First-principles data

crystal; symmetry; system; method; mean distance to the nearest neighbour [Å]; distance between the film's outermost nuclei [Å]; shortest distance between two atoms [Å]
Ba2Sr8Mg; C2/m; (001) surface, 8.7 Å film; r2SCAN meta-GGA; 3.904; 7.388; 3.719